Computed values

hexagonal Ga3PtMg3Ge2 (space group P-62m)
functional: GGA-PBEsol
bulk modulus B: 80 GPa

orthorhombic Sn6Ni2Co2Y (space group Fmm2)
functional: MACE-MPA-0 (machine-learned potential)
bulk modulus B: 92 GPa